We ran r²SCAN ΔSCF on r²SCAN+rVV10 geometries on a surface Ti atom (bonded to 5 N, and to Cl of the adsorbate; 0.1 Å below the adsorbate-free surface's top heavy atom; one of 3 alike) beside intact adsorbed SiHCl3 on bare TiN(100) (coverage 0.86 per nm²) (remark: its lab check passed, but had no case like this; at best metastable, as a reacted form is lower) and found that its XPS chemical shift of Ti 2p3/2 from the substrate component is 0.00 eV, its ΔBE_initial(Ti 2p3/2) vs. substrate peak is 0.08 eV and its final-state (screening) contribution to the Ti 2p3/2 binding energy shift from the substrate line is -0.08 eV.